[AM05] Ag4Ge2S4TeSe (Cm), +2% biaxial strain in the (001) plane: electron effective mass = 0.09 m_e
[MACE-MPA-0 (machine-learned potential)] SnZrHfSe6 (No. 156) (remark: doubtful: it relaxed to a cell whose proportions differ from the given one's by over 8%): lowest optical phonon at the zone centre (negative if imaginary) = 17.83 cm⁻¹